Relaxed structures from a DFT study of CH4 adsorbed on Si(111), with one OH on each top Si atom

They can include metastable forms and reference structures, such as a clean host or a free molecule. Learned potentials proposed many of the starting structures, and made any amorphous part.

A slab (CH22O9Si54), relaxed in r2SCAN+rVV10 with the first 27 atoms held:
86
Lattice="11.531 0 0 -5.7655 9.9862 0 0 0 28" pbc="T T F"
H 1.922 1.11 5
H 5.765 1.11 5
H 9.609 1.11 5
H 0 4.439 5
H 3.844 4.439 5
H 7.687 4.439 5
H -1.922 7.768 5
H 1.922 7.768 5
H 5.765 7.768 5
Si 1.922 1.11 6.495
Si 5.766 1.11 6.495
Si 9.609 1.11 6.495
Si 0 4.438 6.495
Si 3.844 4.438 6.495
Si 7.687 4.438 6.495
Si -1.922 7.767 6.495
Si 1.922 7.767 6.495
Si 5.766 7.767 6.495
Si 0 0 7.28
Si 3.844 0 7.28
Si 7.687 0 7.28
Si -1.922 3.329 7.28
Si 1.922 3.329 7.28
Si 5.766 3.329 7.28
Si -3.844 6.657 7.28
Si 0 6.657 7.28
Si 3.844 6.657 7.28
Si 3.846 0 9.629
Si 7.687 -0.001 9.63
Si 11.527 -0.001 9.629
Si -1.921 3.331 9.628
Si 1.924 3.326 9.624
Si 5.766 3.331 9.628
Si -3.844 6.657 9.629
Si -0.003 6.66 9.628
Si 3.845 6.661 9.629
Si 0.002 2.219 10.409
Si 3.846 2.219 10.414
Si 7.689 2.22 10.409
Si -1.922 5.549 10.419
Si 1.922 5.545 10.395
Si 5.765 5.549 10.418
Si -3.844 8.877 10.407
Si 0.002 8.876 10.422
Si 3.842 8.877 10.427
Si 1.921 5.515 12.739
Si 0.006 2.192 12.76
Si 3.848 2.192 12.768
Si 7.691 2.193 12.76
Si -1.922 5.522 12.776
Si 5.763 5.522 12.773
Si -3.845 8.849 12.757
Si 0.001 8.849 12.781
Si 3.839 8.85 12.789
Si 1.927 1.072 13.538
Si 5.772 1.081 13.545
Si 9.616 1.086 13.544
Si 0.007 4.404 13.536
Si 3.835 4.407 13.539
Si 7.686 4.402 13.544
Si -1.927 7.737 13.547
Si 1.919 7.712 13.546
Si 5.769 7.736 13.548
O 1.929 0.941 15.205
O 5.775 0.987 15.212
O 9.634 1.018 15.214
O 0.027 4.293 15.204
O 3.805 4.308 15.206
O 7.679 4.268 15.21
O 1.911 7.505 15.203
O -1.946 7.64 15.215
O 5.789 7.629 15.216
H 1.965 1.779 15.68
H 5.873 1.828 15.671
H 9.681 1.874 15.653
H 0.096 5.135 15.667
H 7.665 5.105 15.688
H 3.732 5.154 15.662
H 1.883 8.303 15.743
H -2.015 8.486 15.67
H 5.824 8.473 15.679
H 2.556 9.88 17.095
H 0.855 9.44 17.391
C 1.854 9.472 17.824
H 2.164 8.472 18.125
H 7.605 0.133 18.698

A slab (CH22O9Si54), relaxed in r2SCAN+rVV10 with the first 27 atoms held:
86
Lattice="11.531 0 0 -5.7655 9.9862 0 0 0 28" pbc="T T F"
H 1.922 1.11 5
H 5.765 1.11 5
H 9.609 1.11 5
H 0 4.439 5
H 3.844 4.439 5
H 7.687 4.439 5
H -1.922 7.768 5
H 1.922 7.768 5
H 5.765 7.768 5
Si 1.922 1.11 6.495
Si 5.766 1.11 6.495
Si 9.609 1.11 6.495
Si 0 4.438 6.495
Si 3.844 4.438 6.495
Si 7.687 4.438 6.495
Si -1.922 7.767 6.495
Si 1.922 7.767 6.495
Si 5.766 7.767 6.495
Si 0 0 7.28
Si 3.844 0 7.28
Si 7.687 0 7.28
Si -1.922 3.329 7.28
Si 1.922 3.329 7.28
Si 5.766 3.329 7.28
Si -3.844 6.657 7.28
Si 0 6.657 7.28
Si 3.844 6.657 7.28
Si 3.848 -0.001 9.629
Si 7.688 0 9.63
Si 11.529 0 9.629
Si -1.921 3.331 9.628
Si 1.921 3.325 9.623
Si 5.766 3.332 9.629
Si -3.843 6.657 9.629
Si -0.001 6.661 9.628
Si 3.847 6.66 9.628
Si 0 2.219 10.412
Si 3.844 2.219 10.409
Si 7.688 2.22 10.41
Si -1.92 5.549 10.417
Si 1.923 5.545 10.394
Si 5.767 5.549 10.42
Si -3.842 8.877 10.407
Si 0.004 8.877 10.425
Si 3.843 8.877 10.423
Si 1.924 5.513 12.738
Si -0.002 2.192 12.765
Si 3.84 2.191 12.761
Si 7.685 2.192 12.762
Si -1.918 5.522 12.773
Si 5.767 5.522 12.777
Si -3.84 8.848 12.757
Si 0.007 8.849 12.786
Si 3.844 8.849 12.781
Si 1.919 1.072 13.538
Si 5.762 1.084 13.544
Si 9.606 1.081 13.545
Si 0.01 4.406 13.538
Si 3.839 4.404 13.537
Si 7.692 4.402 13.545
Si -1.921 7.736 13.547
Si 1.928 7.71 13.545
Si 5.774 7.738 13.548
O 1.915 0.943 15.205
O 5.744 1.007 15.214
O 9.607 0.989 15.211
O 0.039 4.306 15.205
O 3.818 4.292 15.204
O 7.699 4.27 15.211
O 1.932 7.505 15.202
O -1.937 7.628 15.215
O 5.793 7.644 15.216
H 1.888 1.781 15.679
H 9.537 1.833 15.671
H 5.702 1.862 15.658
H 3.758 5.134 15.668
H 7.722 5.107 15.688
H 0.116 5.151 15.662
H 1.979 8.304 15.739
H -1.944 8.473 15.678
H 5.89 8.489 15.669
H 1.488 9.96 17.025
H 3.105 9.31 17.401
C 2.107 9.496 17.794
H 1.656 8.563 18.126
H 7.949 0.192 18.639

A slab (CH22O9Si54), relaxed in r2SCAN+rVV10 with the first 27 atoms held:
86
Lattice="11.531 0 0 -5.7655 9.9862 0 0 0 28" pbc="T T F"
H 1.922 1.11 5
H 5.765 1.11 5
H 9.609 1.11 5
H 0 4.439 5
H 3.844 4.439 5
H 7.687 4.439 5
H -1.922 7.768 5
H 1.922 7.768 5
H 5.765 7.768 5
Si 1.922 1.11 6.495
Si 5.766 1.11 6.495
Si 9.609 1.11 6.495
Si 0 4.438 6.495
Si 3.844 4.438 6.495
Si 7.687 4.438 6.495
Si -1.922 7.767 6.495
Si 1.922 7.767 6.495
Si 5.766 7.767 6.495
Si 0 0 7.28
Si 3.844 0 7.28
Si 7.687 0 7.28
Si -1.922 3.329 7.28
Si 1.922 3.329 7.28
Si 5.766 3.329 7.28
Si -3.844 6.657 7.28
Si 0 6.657 7.28
Si 3.844 6.657 7.28
Si 3.847 0 9.629
Si 7.688 -0.001 9.63
Si 11.528 0 9.629
Si -1.921 3.331 9.629
Si 1.923 3.326 9.623
Si 5.766 3.331 9.629
Si -3.843 6.657 9.628
Si -0.002 6.661 9.628
Si 3.846 6.661 9.628
Si 0.001 2.219 10.411
Si 3.845 2.219 10.412
Si 7.688 2.219 10.41
Si -1.921 5.549 10.418
Si 1.923 5.545 10.394
Si 5.767 5.549 10.418
Si -3.843 8.877 10.406
Si 0.002 8.877 10.425
Si 3.843 8.877 10.425
Si 1.923 5.513 12.737
Si 0.002 2.191 12.764
Si 3.845 2.191 12.765
Si 7.689 2.191 12.762
Si -1.919 5.521 12.774
Si 5.765 5.521 12.774
Si -3.843 8.848 12.756
Si 0.003 8.849 12.784
Si 3.841 8.849 12.785
Si 1.924 1.071 13.538
Si 5.767 1.082 13.546
Si 9.612 1.082 13.545
Si 0.009 4.405 13.537
Si 3.838 4.405 13.537
Si 7.689 4.401 13.544
Si -1.926 7.735 13.547
Si 1.922 7.71 13.545
Si 5.772 7.735 13.547
O 1.924 0.939 15.204
O 5.761 0.999 15.214
O 9.623 1.002 15.214
O 0.034 4.3 15.204
O 3.812 4.303 15.204
O 7.689 4.269 15.21
O 1.921 7.502 15.202
O -1.946 7.633 15.214
O 5.791 7.633 15.215
H 1.933 1.776 15.681
H 5.802 1.849 15.665
H 9.609 1.854 15.663
H 0.11 5.145 15.663
H 3.75 5.149 15.663
H 7.695 5.106 15.688
H 1.919 8.301 15.742
H -1.997 8.478 15.675
H 5.845 8.477 15.675
H 2.81 9.647 17.231
H 1.03 9.627 17.255
C 1.93 9.428 17.837
H 1.946 8.39 18.163
H 7.699 0.092 18.71

A slab (CH22O9Si54), relaxed in r2SCAN+rVV10 with the first 27 atoms held:
86
Lattice="11.531 0 0 -5.7655 9.9862 0 0 0 28" pbc="T T F"
H 1.922 1.11 5
H 5.765 1.11 5
H 9.609 1.11 5
H 0 4.439 5
H 3.844 4.439 5
H 7.687 4.439 5
H -1.922 7.768 5
H 1.922 7.768 5
H 5.765 7.768 5
Si 1.922 1.11 6.495
Si 5.766 1.11 6.495
Si 9.609 1.11 6.495
Si 0 4.438 6.495
Si 3.844 4.438 6.495
Si 7.687 4.438 6.495
Si -1.922 7.767 6.495
Si 1.922 7.767 6.495
Si 5.766 7.767 6.495
Si 0 0 7.28
Si 3.844 0 7.28
Si 7.687 0 7.28
Si -1.922 3.329 7.28
Si 1.922 3.329 7.28
Si 5.766 3.329 7.28
Si -3.844 6.657 7.28
Si 0 6.657 7.28
Si 3.844 6.657 7.28
Si 0 0 9.63
Si 3.84 0 9.629
Si 7.69 0 9.629
Si -1.921 3.331 9.628
Si 1.922 3.332 9.629
Si 5.766 3.326 9.624
Si -3.842 6.661 9.628
Si 0 6.657 9.629
Si 3.841 6.66 9.628
Si 0.001 2.22 10.411
Si 3.845 2.219 10.41
Si 7.689 2.22 10.411
Si -1.922 5.55 10.417
Si 1.922 5.55 10.42
Si 5.765 5.546 10.394
Si -3.846 8.877 10.425
Si 0 8.877 10.407
Si 3.846 8.877 10.423
Si 5.765 5.514 12.738
Si 0.003 2.194 12.763
Si 3.848 2.192 12.762
Si 7.69 2.193 12.763
Si -1.924 5.522 12.773
Si 1.923 5.523 12.777
Si -3.849 8.85 12.784
Si -0.003 8.849 12.757
Si 3.845 8.85 12.782
Si 1.927 1.084 13.544
Si 5.771 1.073 13.537
Si 9.613 1.083 13.544
Si -0.001 4.404 13.545
Si 3.851 4.405 13.537
Si 7.679 4.406 13.537
Si -1.92 7.736 13.547
Si 1.915 7.739 13.548
Si 5.763 7.711 13.544
O 5.778 0.945 15.204
O 1.947 1.004 15.214
O 9.608 0.992 15.211
O -0.007 4.274 15.212
O 3.875 4.295 15.204
O 7.649 4.303 15.204
O 5.761 7.505 15.202
O -1.907 7.631 15.214
O 1.894 7.646 15.216
H 5.822 1.783 15.678
H 9.681 1.836 15.67
H 2.005 1.856 15.66
H -0.011 5.112 15.688
H 3.957 5.136 15.666
H 7.582 5.148 15.663
H 5.726 8.305 15.739
H -1.897 8.477 15.677
H 1.803 8.493 15.668
H -5.377 9.942 17.046
H 4.564 9.197 17.363
C 5.508 9.507 17.809
H 5.999 8.654 18.275
H 11.069 0.277 18.565
